Y$_3$Th$_2$Si$_3$ (No. 193); DFT (r2SCAN); ΔH$_f$ -0.66 eV/atom